Simulation summary

Within r2SCAN+rVV10 with HSE06 band edges, Te vacancy in Ag2ZnSiTe4 (I-4) (remark: further charges may be stable) is found to have a unpaired electrons (charge +2) of 0.00, a unpaired electrons (charge 0) of 0.00, a unpaired electrons (charge -1) of 1 and a unpaired electrons (charge -2) of 0.00.

Within r2SCAN+rVV10 with HSE06 band edges, a vanadium dopant on a Zr site in beta-ZrNBr is found to have a zero phonon line (hole capture at charge 0) of 1.57 eV, a relaxation energy (hole capture at charge 0) of 0.60 eV, a mean phonon energy (hole capture at charge 0) of 58 meV, a lower bound on the Huang Rhys factor (hole capture at charge 0) of 10.5, a classical barrier to nonradiative capture (hole capture at charge 0) of 0.38 eV and an emission peak if radiative (hole capture at charge 0) of 0.96 eV.

The (011) surface plane of monoclinic Ir<sub>3</sub>Si<sub>5</sub> (P2<sub>1</sub>/c, no. 14) (Si-terminated, with a half-occupied layer of Si, a half-occupied layer of Ir<sub>4</sub>Si<sub>2</sub>, Ir, a half-occupied layer of Si, Si, Si and IrSi beneath, from the bulk band edges) was studied in HSE06, where its electron affinity equals 3.7 eV.

A Fe dopant on a Mg site in tetragonal Mg<sub>2</sub>HgZnSe<sub>4</sub> (I-42m, no. 121) was studied in HSE06, where its transition level above valence band (+1/0) equals 0.62 eV and its transition level below conduction band (+1/0) equals 1.52 eV.

Within r2SCAN+rVV10 with HSE06 band edges, an O dopant on a N site in monoclinic C<sub>18</sub>H<sub>18</sub>Br<sub>2</sub>N<sub>2</sub> (P2<sub>1</sub>/c, no. 14) is found to have a transition level above valence band (+1/0) of 1.52 eV, a transition level below conduction band (+1/0) of 2.64 eV, a transition level above valence band (0/-1) of 4.09 eV and a transition level below conduction band (0/-1) of 0.07 eV.

The (101) surface of CrCoSi (Pnma) (ending in CrSi over Cr) was studied in r²SCAN, where its tensile surface stress averaged over directions equals -1.0 N/m.

Within r2SCAN with HSE06 band edges, Tm on Sr's site in Sr3Sc2O6 (I4/mmm) (site 2a at 0 0 0) (remark: 4f levels left out) is found to have a transition level above valence band (+1/0) of 4.01 eV and a transition level below conduction band (+1/0) of 0.03 eV.

Within r2SCAN with HSE06 band edges, a native O interstitial in tetragonal BaMgO<sub>2</sub> (P4/nmm, no. 129) (in the growth that favours it most) (remark: further charges may be stable) is found to have a formation energy with Fermi level at valence band top (charge 0) of 1.45 eV, a formation energy with Fermi level at valence band top (charge -1) of 3.90 eV and a formation energy with Fermi level at valence band top (charge -2) of 6.57 eV.